Simulation summary

We ran optB88-vdW//rev-vdW-DF2 on SiH3 adsorbed on Ni/Si-terminated NiSi(111) precovered with 1.3 iPr-amd per nm² (1.54 nm² cell, iPr-amd: N,N'-diisopropylacetamidinate) (remark: the same calculation in rev-vdW-DF2 missed its lab check on clean surfaces) and found that its formation energy with SiH4(g) and H2(g) as reference states is -0.80 eV.